Calculated properties

When 99Ru Mössbauer spectroscopy of La3Ru3Zn8 (Immm, No. 71) is calculated with DFT-r2SCAN, the average isomer shift relative to Ru metal is -0.33 mm/s.
When 99Ru Mössbauer spectroscopy of Ru7Sb6Yb4 (Im-3m, No. 229) is calculated with DFT-r2SCAN, the average isomer shift relative to Ru metal is -0.53 mm/s.
We ran DFT-r2SCAN on 99Ru Mössbauer spectroscopy of PtRu4Sc5 (P4/mmm, No. 123) and found that its average isomer shift relative to Ru metal is -0.12 mm/s.
We ran DFT-r2SCAN on 99Ru Mössbauer spectroscopy of Ru3Ti2V (P4/mmm, No. 123) and found that its average isomer shift relative to Ru metal is 0.04 mm/s.